{"compound": "isolated Be⁰–N⁰ atom pair", "system": "lowest-energy electronic solution found, head-on encounter, energy as ECM", "method": "scalar-relativistic ωB97M-V", "remark": "not checked against measurements", "turning-point distance for a collision energy of 1 eV [Å]": 1.134, "turning-point distance for a collision energy of 3 eV [Å]": 1.054, "turning-point distance for a collision energy of 10 eV [Å]": 0.915, "turning-point distance for a collision energy of 30 eV [Å]": 0.733, "turning-point distance for a collision energy of 100 eV [Å]": 0.4741, "turning-point distance for a collision energy of 300 eV [Å]": 0.3051}
{"compound": "water interstitial (H2O or 2 OH) in amorphous In-Ga-Zn oxide of atomic ratio In:Ga:Zn = 3:1:1", "system": "at a site beside a void where it rests at charge 0 as two hydroxyls, with O bonded to Zn at 2.04 Å, Zn at 2.08 Å, Zn at 2.12 Å, and O bonded to Ga at 2.10 Å, In at 2.12 Å, Zn at 2.12 Å", "method": "HISS", "remark": "a learned potential made the glass; not checked against measurements, and a related check on crystals missed; one site in one model", "ΔE(molecule → 2 OH) [eV]": -0.51}
{"compound": "γ-TiAl", "space_group": "P4/mmm", "system": "r2SCAN structure", "method": "hybrid DFT (HSE06)", "ballistic-limit conductance per cross-sectional area, current crossing the (001) plane [×10¹⁵ S/m²]": 0.654, "ballistic-limit conductance per cross-sectional area, current crossing the (100) plane [×10¹⁵ S/m²]": 0.781, "ballistic-limit conductance per cross-sectional area, current crossing the (110) plane [×10¹⁵ S/m²]": 0.821, "ballistic-limit conductance per cross-sectional area, current crossing the (101) plane [×10¹⁵ S/m²]": 0.779, "ballistic-limit conductance per cross-sectional area, current crossing the (111) plane [×10¹⁵ S/m²]": 0.820}
{"compound": "O vacancy near the interface between monoclinic ZrO2(001) and amorphous SiO2, ZrO2 on top", "system": "4.9 Å into the amorphous SiO2 from interface 1, at a site bonded to 2 Si, Fermi level at the VBM of monoclinic ZrO2, against O2 molecules", "method": "DFT (r2SCAN)", "remark": "one site in one model; not checked against measurements", "formation energy (q = +2) [eV]": 3.98, "formation energy (q = +1) [eV]": 5.13, "formation energy (q = 0) [eV]": 5.77}
{"compound": "AsH2 + I⁻ channel of DEA to gaseous AsH2I", "method": "ωB97M-V//ωB97X-D3(BJ)", "remark": "not checked against measurements", "minimum energy thermochemically required for the reaction at 0 K [eV]": -0.97}
{"compound": "GaAs", "system": "O interstitial (O_i), charge 0, C1 symmetry, local vibrational mode: the 2nd highest of 2", "method": "DFT (r2SCAN)", "kinetic energy distribution (KED) fraction for the O atom in the defect": 0.56, "fraction of the mode's kinetic energy on a Ga atom 1.82 Å from the defect's O atom": 0.24, "fraction of the mode's kinetic energy on one As atom 1.76 Å from the defect O atom": 0.19, "tilt of the defect O atom's oscillation direction away from ⟨110⟩ [deg]": 24}
{"compound": "gas-phase reaction Al(dmap)3 + H2O → Al(OH)(dmap)2 + Hdmap", "system": "dmap: 1-dimethylamino-2-propoxo", "method": "ωB97M-V//PBE0-D3(BJ)", "remark": "not checked against measurements; the barrier from the reactants' complex may be much higher", "HTS − ΣH(separated reactants) at 298 K, one step [kJ mol⁻¹]": 22.4, "Δ‡G (one step, 298 K, 1 bar, from separated reactants) [kJ mol⁻¹]": 74, "Δ‡G (one step, 500 K, 1 bar, from separated reactants) [kJ mol⁻¹]": 109, "Δ‡G (one step, 700 K, 1 bar, from separated reactants) [kJ mol⁻¹]": 144}
{"compound": "β-Si3N4(0001) with NH2 and NH coverages of 6.0 and 6.0 nm⁻²", "system": "band of the symmetric N-H stretch of weakly hydrogen-bonded NH2 bonded to Si (one mode per cell) at the reacting site after the step N-H* + SiMe2(NMe2)2 → N-SiMe(NMe2)2* + CH4, A_cell = 1.5 nm²", "method": "r2SCAN+rVV10", "remark": "not checked against measurements; the product may have lower forms", "infrared intensity per cell for polarization perpendicular to the surface [km/mol]": 22}
{"compound": "amorphous SiOCN with 11% H (modelled as Si40O40N18C10H14)", "system": "over 5 cells of 122 atoms", "method": "PBE0-D3(BJ) on r2SCAN+rVV10 geometries", "remark": "the glass is a bond-switching model", "computed median HOMO–LUMO gap at the Γ point, tail states included [eV]": 6.46}
{"compound": "γ-InSe", "space_group": "R3m, No. 160", "system": "substitutional I impurity at the Se site (ISe), at the 3a Wyckoff position, CN = 3 (In), d_avg = 2.65 Å, Δμi = 0 for all exchanged species, referenced to the pure elements", "method": "r2SCAN+rVV10 with HSE06 band edges", "remark": "not checked against measurements", "E_form (EF at midgap) [eV]": 0.90, "most stable charge state with the Fermi level at midgap [e]": 1}
{"compound": "amorphous In-Ga-Zn oxide (In:Ga:Zn = 5:1:6)", "system": "O atom (neighbours In at 2.06 Å (which has 4 O), Zn at 2.10 Å (4 O), In at 2.19 Å (6 O), In at 2.32 Å (5 O)), defect-free, quenched sample 4, 1 eV broadening, energy scale calibrated to ZnO's measured peak", "method": "r2SCAN with half a core hole", "remark": "such values missed their lab check; a learned potential made the glass", "oxygen K-edge photoabsorption onset (defined by σ reaching 0.25 Mb) [eV]": 530.91, "center of mass of the O K-edge XAS spectrum between 528 and 548 eV [eV]": 538.40, "O K-edge XAS peak position (1st of 2 peaks) [eV]": 532.7, "O K-edge NEXAFS peak energy (2nd peak out of 2) [eV]": 538.2}
{"compound": "P21/c monoclinic phase of Hf0.5Zr0.5O2 with La dopants at 6.25% of cation sites and charge-neutralizing O vacancies at 1.56% of sites", "system": "+2% biaxial strain relative to the polar phase's (111) plane, lowest-energy orientation for this phase, one Hf15Zr15La2O63 SQS cell", "method": "r2SCAN+rVV10", "mean Bader charge on La atoms [e]": 2.13, "mean Bader charge on Hf atoms [e]": 2.71, "mean Bader charge on Zr atoms [e]": 2.67, "mean Bader charge on O atoms [e]": -1.35}
{"compound": "bare tetragonal SrTiO3(001), SrO-ended", "system": "etch step Cl2(g) → Cl (on 1 O and 2 Sr) + Cl (on 2 Sr) (Cl2 breaking its Cl-Cl bond), 1.21 nm² cell", "method": "r2SCAN+rVV10", "remark": "not checked against measurements", "energy of reaction, separated reactants to product [eV]": -2.20}
{"compound": "GaN", "system": "missing Ga atom (VGa), net spin moment: 1 μB for charge -2, 0 μB for charge -3", "method": "HISS", "remark": "this method missed its lab check", "transition level ε(-2/-3) measured from the VBM [eV]": 2.64, "transition level ε(-2/-3) measured down from the CBM [eV]": 1.41}
{"compound": "non-crystalline In–Ga–Zn oxide with [In]:[Ga]:[Zn] = 1:3:2", "system": "O atom (bonded to 2 In and 1 Zn at 1.93 to 2.12 Å), defect-free, melt-quenched sample 3", "method": "DFT (r2SCAN)", "remark": "such values missed their lab check; a learned potential made the glass", "¹⁷O quadrupole coupling constant (C_Q) [MHz]": 4.90, "EFG asymmetry parameter η": 0.03}
{"compound": "SiHI2 + H⁻ channel of DEA to gaseous SiH2I2", "method": "CCSD(T)//ωB97X-D3(BJ)", "remark": "not checked against measurements", "minimum energy thermochemically required for the reaction at 0 K [eV]": 2.97}
{"compound": "bare (110) facet of InP", "system": "removal of one surface atom as In(g), A = 1.47 nm² per surface cell", "method": "HSE06//r2SCAN+rVV10", "remark": "not checked against measurements; an upper bound", "energy of removal at the most favourable site found, using surface ligands where any are needed [eV]": 5.30}
{"compound": "Al adatom on Al/Au-terminated fluorite AuAl2(110)", "system": "ideal bulk-truncated surface", "method": "r2SCAN + transition-state theory with r2SCAN vibrations", "remark": "this method missed its lab check on pure metals' adatoms; this ideal face wouldn't be stable in equilibrium", "log10 of the defect diffusion coefficient along [-110] in cm²/s at 300 °C": -7.0}
{"compound": "V_O defect in amorphous In-Ga oxide, In/Ga = 3/1", "system": "sample-averaged, Fermi level at the conduction band minimum (n-type limit), ½O2 reference", "method": "HSE06 (relaxed in HSE06)", "remark": "a learned potential made the glass; not checked against measurements", "E_f + Em (lowest formation energy, long-range migration barrier), q = +2 [eV]": 2.79}
{"compound": "pristine (010) facet of Pnma NiSi (smallest lattice constant b)", "system": "C atom (bonded to O and Co, and to Si of the surface) of intact adsorbed CoCp(CO)2, at a coverage of 0.89/nm²", "method": "PBEsol ΔSCF on r2SCAN+rVV10 geometries", "remark": "its lab check passed, but had no case like this; the thin slab distorts; the surface is metastable, as it has a lower form; partly dissociated, with a bond stretched by over 18%; a bond of the surface opens", "C 1s BE (vs. EF, one-point calibration to experiment) [eV]": 285.60}
{"compound": "gas-phase reaction IrCl(CO)2 → IrCl(CO) + CO", "method": "a collision-limit estimate on ωB97M(2)//PBE0-D3(BJ)", "remark": "not checked against measurements; spin-orbit coupling is treated only roughly", "log10 k∞ (s⁻¹), upper bound, 200 °C": -11.9, "log10 k∞ (s⁻¹), upper bound, 300 °C": -6.8, "log10 k∞ (s⁻¹), upper bound, 400 °C": -3.2}
{"compound": "hydroxyl-covered monoclinic ZrO2(-111) with a bridging OH density of 4.5 × 10¹⁴ cm⁻²", "system": "surface Zr atom (bonded to 6 O; 1.4 Å below the adsorbate-free surface's top heavy atom) beside the adsorbed product of the step O-H* + O-Hf(C5H5)(NMe2)2* → (O)2Hf(C5H5)(NMe2)* + HNMe2 (earlier: HfCp(NMe2)3 binds at O-H and loses NMe2 as HNMe2), at a coverage of 0.75/nm²", "method": "HSE06 ΔSCF on r2SCAN+rVV10 geometries", "remark": "its lab check passed, but had no case like this; its calibration, in a metal, may not carry over; the product may have lower forms; less sure for a transition metal in a compound", "Zr 3d5/2 binding energy (referenced to the vacuum level of the adsorbate-free surface, calibrated to one measured line) [eV]": 186.47}
{"compound": "reduced-density amorphous InGaZnO4 (ρ = 4.75 g cm⁻³)", "system": "Ga atom (bonded to 5 O; 3.29 Å from the defect) at interstitial H (charge +1; as a hydroxyl; nearest metals Zn at 2.6 Å, In at 2.6 Å, In at 2.7 Å, Ga at 3.3 Å and Ga at 3.6 Å)", "method": "HSE06 on r2SCAN geometries", "remark": "such values missed their lab check; a learned potential made the glass; includes a lasting rearrangement of the glass", "⁷¹Ga QCC (C_Q) [MHz]": 16.8}
{"compound": "surface reaction SiH3N(C(CH3)(NCH3))(CH3)(ads) → SiH2N(C(CH3)(NCH3))(CH3)(ads) + H(ads) on δ-Ni2Si(100) (Ni termination, b < a < c setting)", "method": "harmonic transition-state theory on rev-vdW-DF2", "remark": "this method missed its lab check on barriers; it probably has a faster way to split", "log10 of the forward rate coefficient in s⁻¹ at 200 °C": 13.0, "log10 of the forward rate coefficient in s⁻¹ at 300 °C": 13.1, "log10 of the forward rate coefficient in s⁻¹ at 400 °C": 13.1, "300 °C reverse rate constant per site at unit coverages, log10(k/s⁻¹)": 10.4, "log10 of the probability of reaction per surface impingement from the gas at 300 °C": 0.0}
{"compound": "non-crystalline In–Ga–Zn oxide with [In]:[Ga]:[Zn] = 4:2:3", "system": "Ga atom (neighbours O at 1.82, 1.83, 1.91 and 1.99 Å; nearest metal Zn at 2.89 Å; 2.32 Å from the defect) at an O vacancy (charge +2; the missing O was bonded to 2 In, 1 Ga and 1 Zn; nearest metals In at 2.0 Å, Zn at 2.3 Å, Ga at 2.3 Å, In at 2.7 Å and In at 3.4 Å)", "method": "LAK on r2SCAN geometries", "remark": "such values missed their lab check; a learned potential made the glass; the structure isn't a minimum in HSE06", "⁷¹Ga QCC (C_Q) [MHz]": -26.9, "EFG asymmetry parameter η": 0.60}
{"compound": "gaseous Sb(SH)3⁻", "system": "doublet, anion of: tris(sulfanyl)antimony", "method": "ωB97X-D3(BJ)", "zero-point energy correction [eV]": 0.727, "lowest harmonic frequency [cm^-1]": 38, "highest normal-mode frequency (harmonic) [cm^-1]": 2752}
{"compound": "TaC", "space_group": "Fm-3m", "system": "Mo migration by the vacancy mechanism, on Ta's site, paired with a vacancy of Ta", "method": "DFT (r2SCAN)", "Bader charge on Mo at the saddle point [e]": 1.26, "m_Mo at the TS [Bohr magnetons]": 0.0, "relaxation volume ΔV_rel at the transition state [Å3]": 4.8, "shortest Mo-C interatomic distance at the saddle point [Å]": 2.10, "shortest Mo-Ta interatomic distance at the saddle point [Å]": 2.64}
{"compound": "pristine W(110)", "system": "reaction SiH(NMe2)3 → Si(NMe2)3* + H* (SiH(NMe2)3 = tris(dimethylamino)silane) at a full inhibitor layer of aniline (bound by aniline → C6H6N* + ½ H2; 2.0 per nm²), less one molecule per cell,, surface cell area 1.48 nm², p = 10 Pa", "method": "transition-state theory on r2SCAN+rVV10", "remark": "not checked against measurements; from a constrained structure, not a true saddle; with estimated vibrations", "log₁₀ of the net reaction rate per surface site (s⁻¹) at 150 °C, side reactions ignored": 4.3, "log₁₀ of the net reaction rate per surface site (s⁻¹) at 250 °C, side reactions ignored": 4.3, "log₁₀ of the net reaction rate per surface site (s⁻¹) at 350 °C, side reactions ignored": 4.2}
{"compound": "H_i in a-In-Ga-O (In:Ga = 2:1)", "system": "averaged over O sites with 2 In + 1 Ga neighbours", "method": "DFT (r2SCAN)", "remark": "a learned potential made the glass; not checked against measurements", "relative site energy versus the average O site (q = +1) [eV]": -0.19}
{"compound": "hexagonal GeO2", "system": "interstitial H diffusion, path: the lowest for long-range travel, charge +1", "method": "DFT (r2SCAN)", "remark": "not checked against measurements", "migration energy ΔEm [eV]": 0.29}
{"compound": "amorphous oxide of In and Ga in the atomic ratio 1:5", "system": "O atom (bonded to 3 Ga; 2.95 Å from the defect) at an O vacancy holding two H (charge 0; as two H on metals; the missing O was bonded to 3 Ga; nearest metals Ga at 2.0 Å, Ga at 2.0 Å, Ga at 2.5 Å, Ga at 3.2 Å and Ga at 3.6 Å)", "method": "DFT (r2SCAN)", "remark": "not checked against measurements; a learned potential made the glass; with the core hole its sign may differ", "initial-state O 1s core-level shift (CLS) from the mean O binding energy in the defect-free film [eV]": -0.14, "initial-state ΔBE(O 1s) vs. the same atom without the defect [eV]": -0.13}
{"compound": "oxygen vacancy with 2 incorporated hydrogen atoms near the interface of amorphous Al2O3 on amorphous SiO2", "system": "1.2 Å from interface 1 on the amorphous Al2O3 side", "method": "hybrid DFT (HSE06)", "remark": "one site in one model; a nearby site is lower; a lower state of another sort isn't counted; includes a wider rearrangement of the stack; a lower structure may be missing; not checked against measurements", "reaction energy for defect passivation using H2 molecules as source or sink of atoms, Fermi level at the middle of the amorphous Al2O3 band gap (exothermic negative) [eV]": -0.35}